[PBEsol] orthorhombic ordered InTe0.5S0.5 (#31), +2.4% uniaxial strain along [001], other dimensions held (remark: doubtful: the k-points may have missed a band edge, or a crossing of bands): calculated band gap = 0.6 eV
[HSE06] rhombohedral MoNb2HfO6 (#146), on the lattice of HfV2MoO6 (remark: doubtful: the cells may be in different spin or electronic states, so their differences needn't come from the stated change): calculated band gap = 0.0 eV